DFT results

fluorinated α-Al2O3(0001), with 15.3 F per nm², ligand transfer F* + SiCl2(CH3)2 → Cl* + SiFCl(CH3)2, which hands Cl to a top Al atom (originally bonded to 3 O and 3 F), 1.37 nm² cell by r2SCAN+rVV10 → r(Cl-Al) at the TS, bond formed 2.70 Å, r(Si-F) at the TS, bond formed 1.95 Å, r(Si-Cl) at the TS, bond broken 2.72 Å, F–Al distance at the saddle point, shorter of two bonds broken by the reaction 1.88 Å, F-Al interatomic distance at the saddle point, longer of two bonds the reaction breaks 2.26 Å, ω_imag at the TS, lower bound on its absolute value 140 cm^-1
elementary step SiH2I2* + * → SiHI2* + H* on CoSi2(111) with Si termination by harmonic transition-state theory on optB88-vdW//rev-vdW-DF2 (remark: the same calculation in rev-vdW-DF2 missed its lab check on barriers; the saddle is mainly another motion than the bond's breaking) → log10 of the rate constant of the forward reaction in s⁻¹ at 200 °C 8.6, log10 of the rate constant of the forward reaction in s⁻¹ at 300 °C 9.3, log10 of the rate constant of the forward reaction in s⁻¹ at 400 °C 9.7, log10 of the reverse rate constant in s⁻¹ at 300 °C, per site at unit coverages 0.7, log10 of the reaction probability per incident gas molecule at 300 °C -2.4
gas-phase dissociative electron attachment e⁻ + SiMe(OMe) → Si(OMe)⁻ + CH3 by ωB97M-V//ωB97X-D3(BJ) (remark: not checked against measurements) → minimum energy thermochemically required for the reaction at 0 K 2.87 eV
V_O at a (100) 180° domain wall in tetragonal PbTiO3, epitaxially strained to SrTiO3 (a and b fixed), charge state q = +2, defect at fractional coordinates (0, 0.5, 0.5) of the non-polar parent cell, one defect per 65 Å² of wall, planar wall motion by HSE06 on r2SCAN+rVV10 geometries (remark: not checked against measurements; uncorrected for its images' field, which can attract the wall; may not be converged with the cell's length) → E_a for the wall step through the defect, easier direction 0.313 eV, domain-wall step barrier through the defect, harder direction 0.556 eV, overall energy barrier for the domain wall to pass the defect, easier direction 0.743 eV, overall DW propagation barrier across the defect site (harder direction) 0.744 eV
hydroxylated monoclinic HfO2(-111), with 2.3 terminal OH and 2.3 bridging OH per nm², C atom (bonded to 2 O, and to O and Hf of the surface) of intact adsorbed CO2, coverage 0.76 per nm² by r2SCAN ΔSCF on r2SCAN+rVV10 geometries (remark: its lab check passed, but had no case like this; at best metastable, as a reacted form is lower; less sure, as electrons probably drifted into a level that the hole pulls down) → binding energy E_b of the carbon 1s level with respect to the vacuum level of the surface without adsorbates (calibrated to one measured line) 294.80 eV
gaseous YCl3⁺, doublet, cation of: yttrium trichloride by ωB97X-D3(BJ) → zero-point vibrational energy 0.088 eV
single Ru adatom on Cu(100) with Ir in a quarter of its top layer by RPBE (remark: not checked against measurements; the adatom is metastable, as it's lower once it enters or rearranges the surface; the added element's arrangement is assumed) → E_d (hopping, easiest direction) 1.093 eV, energy barrier for the exchange mechanism with a surface atom 0.374 eV
aqueous cleavage of the Si-H bond of Si(SiH3)(CH3)(OH)-H (a cluster model of silicon with carbon) by HF2⁻, extra explicit waters: 3, etchant: 1 M, mechanism: associative by ωB97M-V/SMD//B3LYP-D4 (remark: this method missed its lab check; the change with temperature is unreliable) → Gibbs energy of activation at 80 °C taken as the largest increase from the reactants or any preceding minimum 70.0 kJ/mol, per-bond log10 TST rate (rate in s⁻¹) for 1 M etchant at T = 80 °C 2.5
twofold-coordinated N with a dangling bond (bonded to two Si) near Si3N4/Al0.25Ga0.75N interfaces on polar Al0.25Ga0.75N faces, amorphous Si3N4 on Al0.25Ga0.75N(000-1) (N face), interface no. 2, 3.4 Å from the interface into the Si3N4 by DFT-HSE06 (remark: one site in one model; this method missed its lab check) → isotropic N-14 hyperfine coupling constant of the atom with the largest spin density, charge state 0 34.6 MHz
InP(110) clean surface, reaction MoO2Cl2 → MoO2Cl* + Cl* (dissociative adsorption), 1.47 nm² surface cell by r2SCAN+rVV10 → new Mo-P bond length in the product 2.35 Å, new Cl-In bond length in the product 2.38 Å
a-InGaZnO (In:Ga:Zn = 1:2:1), Ga atom (with a share of the trapped electrons; neighbours O at 1.85, 1.88 and 1.95 Å; nearest metal In at 2.53 Å; 1.6 Å from the defect) at an O vacancy holding one H (charge -1; as H on metal; the missing O was bonded to 1 In, 2 Ga and 1 Zn; nearest metals Ga at 1.6 Å, In at 1.8 Å, Ga at 2.1 Å, Zn at 2.6 Å and Zn at 3.6 Å) by HSE06 ΔSCF on r2SCAN geometries (remark: not checked against measurements; a learned potential made the glass; metals trap two of the electrons, and in HSE06 such forms are almost never as stable as charge +1; without the cell's charged background, about 0.2 eV higher per unit of positive charge) → Ga 2p core-level shift (CLS) from the mean Ga binding energy in the pristine film -1.00 eV
brookite (titanium dioxide) by rev-vdW-DF2 (remark: not checked against measurements) → ΔH_f -3.2 eV atom⁻¹ [observed: formation enthalpy = -941.8 kJ/mol (brookite, 298 K)]
isolated neutral Ni–Rb atom pair, lowest-energy state found, with respect to the isolated atoms by scalar-relativistic PBE0 (remark: not checked against measurements) → energy relative to the separated atoms at R = 1.2 Å 40.32 eV, energy relative to the separated atoms at R = 1.3 Å 24.95 eV, energy relative to the separated atoms at R = 1.4 Å 15.25 eV, energy relative to the separated atoms at R = 1.5 Å 9.171 eV, energy relative to the separated atoms at R = 1.6 Å 5.429 eV, energy relative to the separated atoms at R = 1.8 Å 1.856 eV
polar orthorhombic ZrO2 (Pca2_1) (110) surface, polar axis c, with water at a chemical potential of -1.0 eV from a free molecule's energy at 0 K, lowest termination found by r2SCAN+rVV10 (remark: not checked against measurements) → water coverage 8.1 H2O per nm²
amorphous Si3N4 with 4.3×10¹⁴ cm⁻² NH2 and 4.3×10¹⁴ cm⁻² NH, reaction N-H* + TiBr4 → N-TiBr3* + HBr, A = 1.16 nm², P = 10 Pa by transition-state theory on rev-vdW-DF2//r2SCAN+rVV10 (remark: not checked against measurements; its edge-sharing tetrahedra may be unusually reactive; one patch of a glass that a learned potential made; the adsorbed by-product has given its proton to another atom; the slab has a lower form) → activation energy from the local Arrhenius slope for gaseous product desorption at 250 °C 0.51 eV, log10 of the desorption rate constant of the gaseous product in s⁻¹ at 250 °C 11.3
low-density amorphous structure of InGaZnO4 at 5.53 grams per cubic centimetre, Ga atom (bonded to 4 O; 3.60 Å from the defect) at interstitial H (charge +1; as a hydroxyl; nearest metals In at 2.6 Å, In at 2.6 Å, In at 2.7 Å, Ga at 2.8 Å and Ga at 2.8 Å) by HSE06 on r2SCAN geometries (remark: such values missed their lab check; a learned potential made the glass; includes a lasting rearrangement of the glass) → nuclear quadrupole coupling constant C_Q of ⁷¹Ga -26.3 MHz